Calculations on a Zn atom (bonded to 4 O at 1.91 to 2.04 Å) in amorphous oxide of Ga and Zn in the atomic ratio 1:5 (no defects, quench #5) with LAK on r2SCAN geometries (remark: such values missed their lab check; a learned potential made the glass; the sign means little, as η is near 1) yield a quadrupole coupling C_Q of ⁶⁷Zn of 20.2 MHz.
With HSE06 on r2SCAN+rVV10 geometries, we obtain for Ca/Sn co-substituted GaN in the layered hexagonal phase, kept flat, with cation-site fractions of 25% and 25%, respectively (zero stress, one Ga<sub>24</sub>Ca<sub>12</sub>Sn<sub>12</sub>N<sub>48</sub> special quasirandom structure (SQS)) (remark: not checked against measurements) a highest filled level relative to the wurtzite phase's (aligned at the anions) of 0.19 eV and a lowest empty level relative to the wurtzite phase's (aligned at the anions) of 0.12 eV.
With r2SCAN-D4//ωB97X-D3(BJ), we obtain for gaseous Co(NH2NH)(EtCp) an energy of the quartet relative to the doublet of 53.9 kJ/mol.
Calculations on the band of the wag of NH2 bonded to Mo and N (one mode per cell) at the reacting site after the step N2H4 → NHNH2* + H* (N2H4 dissociates at a bond to H) on adsorbate-free Mo(110) (cell area 1.1 nm²) with PBEsol (remark: not checked against measurements; the product may have lower forms) yield an infrared intensity (per cell, field normal to the surface) of 21 km/mol.
Calculations on the product complex of the gas-phase protolysis Ru(CH2CHCH2)2(cod) + HI → Ru(CH2CHCH2)(cod)I + CH3CHCH2 (singlet; cod: 1,5-cyclooctadiene) with ωB97X-D3(BJ) yield an entropy at 298 K and 1 bar relative to the separated reactants of -130.3 J/(mol K) and a total Hirshfeld charge on the first reactant's atoms of 0.24 e.
Calculations on SiH2(CH3)2 adsorbed on W(110) with detailed balance with unit sticking on optB88-vdW//rev-vdW-DF2 (remark: the same calculation in rev-vdW-DF2 missed its lab check on binding energies) yield a log10 of the desorption rate constant in s⁻¹ (200 °C) of -5.7, a log10 of the desorption rate constant in s⁻¹ (300 °C) of -1.8 and a log10 of the desorption rate constant in s⁻¹ (400 °C) of 0.9.
Calculations on a free-standing (-111) slab of monoclinic (P21/c) Hf<sub>0.5</sub>Zr<sub>0.5</sub>O<sub>2</sub> with 6 cation layers (Hf–Zr plane-alternated film, bare, 1 Be_Hf and 1 V_O per cell of area 44 Å², dopants in the middle layers) with r2SCAN+rVV10 (remark: not checked against measurements; the k-mesh can miss a band edge) yield an ionisation energy (face with the higher vacuum level) of 6.82 eV, an ionisation energy (face with the lower vacuum level) of 6.49 eV, an electron affinity (face with the higher vacuum level) of 3.42 eV, an electron affinity (face with the lower vacuum level) of 3.09 eV and a calculated band gap (counting any surface states) of 3.40 eV.
Calculations on Cr<sub>Sn</sub> in rutile stannic oxide (charge 0, spin 1, about D2h symmetry, nucleus: O with 3 Sn at 2.05 to 2.06 Å, 3.63 Å from the atom with the most spin, mean of 4 alike) with PBEsol on HSE06 geometries yield an isotropic ¹⁷O hyperfine coupling a of -0.29 MHz, an axial ¹⁷O hyperfine coupling b (A∥ = a + 2b) of -0.11 MHz, a quadrupole coupling eQVzz/h of ¹⁷O of 6.60 MHz and a net spin on the atom (in its Voronoi cell) of 0.000 electrons.
Calculations on a C atom (in C11H13Hf; bonded to H, 2 C and Hf; one of 10 alike) of reacted HfCp2Me2 (split into C11H13FHf (with F from the slab, with no bond to the surface) and CH3 (on Si)) on β-Si3N4(0001) with 6.0 F and 6.0 NH per nm² (coverage 0.67 per nm²) with r2SCAN ΔSCF on r2SCAN+rVV10 geometries (remark: its lab check passed, but had no case like this; other products may be lower) yield a core-level C 1s binding energy (from the vacuum level of the adsorbate-free surface, calibrated to one measured line) of 290.00 eV.
Calculations on the Y<sub>Zr</sub>–H<sub>i</sub> complex in ordered Hf<sub>0.5</sub>Zr<sub>0.5</sub>O<sub>2</sub> (space group No. 7) (polar orthorhombic phase, Hf and Zr in alternate (001) planes, charge +1, spin 1/2, about C1 symmetry, nucleus: Hf with 7 O at 2.09 to 2.26 Å, 2.1 Å from the atom with the most spin) with HSE06 (remark: a lower, rearranged state exists; the isotropic part lacks core polarization) yield an isotropic ¹⁷⁷Hf hyperfine coupling a of -17.9 MHz and an axial ¹⁷⁷Hf hyperfine coupling b (A∥ = a + 2b) of -0.56 MHz.
With r2SCAN, we obtain for platinum diffusion via vacancies in vanadium aluminium carbide (space group No. 194) (on the Al sublattice, in a pair with one Al vacancy) (remark: not checked against measurements) a solute-vacancy binding energy (positive if they attract) of 0.00 eV.
With r2SCAN ΔSCF on r2SCAN+rVV10 geometries, we obtain for an O atom (in Cl2HO3Si; bonded to H and O; accepting an H bond from O, donating an H bond to O) of the adsorbed product of the step O-SiHCl2* + O3 → O-SiCl2(OOOH)* (earlier: SiHCl3 binds at O-H and loses Cl as HCl) on (101)-oriented α-cristobalite SiO<sub>2</sub> with a single-silanol surface concentration of 4.9 × 10¹⁴ cm⁻² (coverage 0.61 × 10¹⁴ cm⁻²) (remark: not checked against measurements; the product may have lower forms; less sure, as electrons probably drifted into a level that the hole pulls down) a core-level O 1s binding-energy shift (relative to O bonded to O in gaseous O3) of -2.02 eV and a final-state (screening) part of the O 1s shift (relative to O bonded to O in gaseous O3) of -1.20 eV.
With r2SCAN+rVV10, we obtain for perovskite BaTiO3 with 1 Ce for Ti in 8 formula units (stress-free, space group R3m) (remark: not checked against measurements) a calculated band gap of 2.44 eV.
With HSE06//r2SCAN+rVV10, we obtain for the clean (2×2) adatom-reconstructed Si(111) surface, with rest atoms, after uptake of 11.7 F atoms/nm² (1.53 nm² surface cell) (remark: a rebuilt layer, which a real surface needn't reach; r2SCAN+rVV10 missed its lab check on level shifts) a highest occupied level of the slab's upper half (relative to vacuum) of -7.07 eV and a lowest unoccupied level of the slab's upper half (relative to vacuum) of -5.44 eV.
Calculations on an O atom (bonded to 2 In and 2 Ga; 3.64 Å from the defect) at interstitial H (charge +1; as a hydroxyl; nearest metals In at 2.5 Å, In at 2.6 Å, In at 2.8 Å, In at 2.9 Å and Ga at 3.1 Å) in a-In–Ga–Zn–O with cation ratio In:Ga:Zn = 2:3:1 with r2SCAN (remark: such values missed their lab check; a learned potential made the glass) yield a quadrupole coupling C_Q of ¹⁷O of 2.11 MHz and a field-gradient asymmetry η of 0.28.
With r2SCAN+rVV10//rev-vdW-DF2, we obtain for CH<sub>3</sub>NCH<sub>2</sub> adsorbed on the Si-terminated TaSi<sub>2</sub>(10-12) surface precovered with 11.8 Si atoms/nm² (surface cell area 1.53 nm²) (remark: the same calculation in rev-vdW-DF2 missed its lab check on clean surfaces) an adsorption energy (negative if bound) of -2.40 eV and a change in adsorption energy from the clean surface (positive if weaker) of -0.31 eV.
With r2SCAN with HSE06 band edges, we obtain for Ta<sub>Mg</sub> in magnesium aluminum oxide spinel (space group No. 227) (chemical potentials referenced to the elemental phases) (remark: an unsure finite-size correction; not checked against measurements) a formation energy with Fermi level in mid gap of 3.34 eV and a most stable charge with Fermi level in mid gap of 3 e.
Calculations on an added B atom (bonded to 2 Al at 2.12 Å, 3 Ti at 2.23 to 2.41 Å and 1 Hf at 2.58 Å; 0.6 Å outside the electrode's outer plane) at interstitial B (0.6 Å outside the electrode's outer plane) in a stack of monoclinic HfO2(001) between Ti3AlC(001) electrodes with r2SCAN (remark: one small model of the interface; the stack's own moments are left out) yield a Bader charge of B (ground state) of -2.64 e.
With HSE06, we obtain for Ga on As's site next to N on As's site in zinc-blende GaAs (space group F-43m) (charge -1, spin 1/2, about C1 symmetry) a net spin on all the As atoms of 0.37 electrons, a net spin on all the Ga atoms of 0.63 electrons and a net spin on all the N atoms of 0.00 electrons.
With r2SCAN, we obtain for V<sub>B</sub> in c-boron nitride (overall spin moment 1 μB when the defect charge is -2, 0 μB when it is -3) a mass-weighted displacement ΔQ between the charge states (-2/-3) of 0.46 amu^½ Å and a largest displacement of an atom between the charge states (-2/-3) of 0.06 Å.
Calculations on an H atom (of a hydroxyl; nearest O at 1.019 and 1.53 Å; its O has Ga at 1.98 Å (which has 5 O), Zn at 1.98 Å (4 O), Zn at 2.00 Å (4 O)) at interstitial H (charge +1; as a hydroxyl; nearest metals Zn at 2.3 Å, Ga at 2.3 Å, Zn at 2.4 Å, Ga at 2.6 Å and Ga at 2.6 Å) in amorphous Ga-Zn oxide (Ga:Zn = 1:1) with LAK on r2SCAN geometries (remark: such values missed their lab check, which had only other elements; a learned potential made the glass) yield a quadrupole coupling C_Q of ²H of 0.144 MHz and a field-gradient asymmetry η of 0.05.
With r2SCAN, we obtain for Ni2Si (space group Pnma) (Co2Si-type structure, axes b < a < c, in shear on (010) along [100], other stresses relaxed) a distance between the Ni-Ni neighbours that the load stretches most (at 12.2% shear strain) of 3.053 Å, a distance between the Ni-Ni neighbours that the load stretches most (at 13.1% shear strain) of 3.086 Å, a distance between the Ni-Ni neighbours that the load stretches most (at 14% shear strain) of 3.136 Å, a distance between the Ni-Ni neighbours that the load stretches most (at 15.8% shear strain) of 3.221 Å and a distance between the Ni-Ni neighbours that the load stretches most (at 17.5% shear strain) of 3.319 Å.
With r2SCAN, we obtain for boundary diffusion of the substitutional-Ta/Ni-site-vacancy pair along the Σ3 (111) symmetric tilt boundary with [1-10] tilt axis in CsCl-type NiAl (remark: not checked against measurements; the defect's lowest form includes an antisite, and might come apart; a lower path may exist) a migration barrier (along [1-10]) of 3.14 eV, a migration barrier (along [11-2]) of 3.14 eV, a migration barrier in the easiest direction minus the bulk's of 0.37 eV and a migration barrier in the easiest direction minus the bulk's, plus the segregation energy of -1.30 eV.
Calculations on an In atom (with a share of the trapped electrons; neighbours O at 2.10, 2.32, 2.35, 2.39 and 2.47 Å; nearest metal Zn at 2.72 Å; 2.86 Å from the defect) at interstitial H (charge -1; as a hydroxyl; nearest metals Zn at 2.6 Å, In at 2.7 Å, Ga at 2.8 Å, In at 2.9 Å and In at 2.9 Å) in a-In–Ga–Zn–O with cation ratio In:Ga:Zn = 5:1:6 with r2SCAN ΔSCF (remark: not checked against measurements; a learned potential made the glass; it may ionize in a larger cell; metals trap two of the electrons, and in HSE06 such forms are almost never as stable as charge +1; without the cell's charged background, about 0.2 eV higher per unit of positive charge) yield a core-level In 3d binding-energy shift (relative to its element's mean in the defect-free film) of -0.55 eV.